Simulation summary

monoclinic Sr2WO5 in C2/m, monoclinic by DFT-r2SCAN -> energy to give off O2 7.62 eV per molecule, mass that the first step gives off as O2 3.6 %
cubic Ra2LuBiO6 in Fm-3m, cubic by DFT-r2SCAN -> energy to give off O2 4.27 eV per molecule, mass that the first step gives off as O2 1.7 %